Computed values

At the r2SCAN level, As on N's site at the threading screw (c-type) dislocation in GaN (P63mc) (Burgers vector [0001], line along [0001], lowest core structure found, one defect per 10.4 Å of line) shows a nearest-neighbor distance of As in bulk, q = 0 of 2.26 angstrom, a Löwdin atomic charge on As in the bulk (q = 0) of -0.21 e and a ΔV_rel (bulk, q = 0) of 17.1 Å3. According to r2SCAN, Si-site As impurity at the basal 90° Shockley partial dislocation with C core in hexagonal SiC (No. 186) (4H polytype, Burgers vector 1/3⟨1-100⟩, line along ⟨11-20⟩, glide plane (0001), core structure: glide set, with the double-period reconstruction, one defect per 12.3 Å of line) has a dNN(As) at the dislocation core, q = +1 of 1.89 angstrom, a Löwdin Q(As), core site, charge state +1 of 1.10 e, a core-centre distance of the minimum-energy site, charge +1 of 0.8 angstrom and a ΔV/V (Voronoi) of its most favorable site in the clean core (q = +1) of 3.0 %.